First-principles data

Formula; Symmetry; System; Theory; Remark; Result; lab value
BaHf3O6; R32; -; RPBE; doubtful: it includes the strain energy of another functional's geometry; ΔE_f -2.70 eV/atom; -
GaAlSb2; Cm; +2.25% shear strain between [100] and [010]; vdW-DF-cx; -; CBM effective mass 0.03 m_e; -
ZrTaSnSe6; P3m1; -; LAK; -; density of electronic states g(E) within roughly 0.2 eV on either side of the Fermi level 0.292 states/eV per atom; -
CsCl-type silver(I) chloride; -; -; HSE06; -; calculated direct band gap 3.564 eV; AgCl (Fm-3m): smallest direct gap = 5.15 eV (single crystal, direct transition at zone centre)
Al3PAs2; Imm2; at 6 GPa; GFN1-xTB (tight binding); -; lowest zone-centre optic mode frequency (negative when imaginary) 50.75 1/cm; -
Ir2Pt2GeSi3; Pm; +3% uniaxial strain along [100]; vdW-DF; -; density of electronic states g(E) within roughly 0.2 eV on either side of the Fermi level 0.209 states/eV per atom; -
HfSnS2Se2; -; two-dimensional crystal, +1% uniaxial strain along a shortest lattice vector; PBE; doubtful; work function φ 5.96 eV; -
Mn5Ir4Pd11B; P4/mmm; -; PBE; -; largest local magnetic moment (spin contribution) 3.930 Bohr magnetons; -
CdCuO2; P3m1; +0.8% uniaxial strain along [0001]; LDA; doubtful; average volume per atom 12.9 Å3/atom; -
HfZrRe2Si2; Pm; -; optB86b-vdW; -; ΔE_f -0.78 eV/atom; -
PbGeSTe; R3m; -; r2SCAN; without LO-TO splitting; highest Γ-point phonon frequency 201 1/cm; -
CsPbClBr2; P4/mmm; at 0.5 GPa; WC; -; average volume per atom 38.5 Å3/atom; -
RhGe; Pnma; -; PBEsol; -; density of electronic states g(E) within roughly 0.2 eV on either side of the Fermi level 0.482 states/eV per atom; -
Hf4ZrS2Se8; P-3m1; at 6 GPa; PET-OMAD-S+D3(BJ) (machine-learned potential); -; average volume per atom 20.0 Å3/atom; -
HT-clinoenstatite magnesium metasilicate; -; +3% biaxial strain in the (001) plane, other dimensions held; rigid-ion Morse (force field); -; "elastic strain energy 10.42 meV/atom; average in-plane normal stress (+ tensile, − compressive) 4.437 GPa"; -
Ru4GeSi3; R3; -; PBEsol; -; "crystal density 8.828 g/cc; avg. NN distance r_NN 2.395 Å; cell length a 6.656 Å; unit-cell parameter c 8.253 Å; average of the 13 shortest interatomic distances from the Ru site 2.704 Å"; -